First-principles data

## reduced-density amorphous InGaZnO$_{4}$ (ρ = 5.53 g cm⁻³), O atom (bonded to 1 In, 1 Ga and 1 Zn; 2.84 Å from the defect) at an O vacancy holding one H (charge +1; as H on metal; the missing O was bonded to 3 In and 1 Ga; nearest metals Ga at 1.9 Å, In at 2.5 Å, In at 2.5 Å, In at 2.6 Å and Ga at 3.3 Å)
r2SCAN results
remark: not checked against measurements; a learned potential made the glass; without the cell's charged background, about 0.2 eV higher per unit of positive charge; with the core hole its sign may differ
initial-state O 1s binding-energy shift (relative to its element's mean in the defect-free film): -0.20 eV
initial-state O 1s binding-energy shift (relative to the same atom without the defect): 0.06 eV

## amorphous In-Ga-Zn-O (In:Ga:Zn = 2:1:1), O atom (bonded to 1 In, 1 Ga and 1 Zn; 3.07 Å from the defect) at an O vacancy holding one H (charge +1; as H on metal; the missing O was bonded to 1 In and 2 Ga; nearest metals Ga at 1.8 Å, In at 2.0 Å, Ga at 2.7 Å, Zn at 3.2 Å and In at 3.3 Å)
r2SCAN results
remark: not checked against measurements; a learned potential made the glass; without the cell's charged background, about 0.2 eV higher per unit of positive charge; with the core hole its sign may differ
initial-state O 1s binding-energy shift (relative to its element's mean in the defect-free film): 0.04 eV
initial-state O 1s binding-energy shift (relative to the same atom without the defect): -0.09 eV

## amorphous In-Ga-Zn oxide (In:Ga:Zn = 1:1:2), O atom (bonded to 1 In, 1 Ga and 2 Zn; to 1 In, 1 Ga and 1 Zn without the defect; 3.47 Å from the defect) at an O vacancy holding two H (charge +2; as one H on metal and a hydroxyl; the missing O was bonded to 2 In and 2 Zn; nearest metals In at 2.0 Å, Zn at 2.5 Å, In at 2.8 Å, Zn at 3.1 Å and Zn at 3.5 Å)
r2SCAN results
remark: not checked against measurements; a learned potential made the glass; without the cell's charged background, about 0.2 eV higher per unit of positive charge; with the core hole its sign may differ
initial-state O 1s binding-energy shift (relative to its element's mean in the defect-free film): 0.02 eV
initial-state O 1s binding-energy shift (relative to the same atom without the defect): 0.32 eV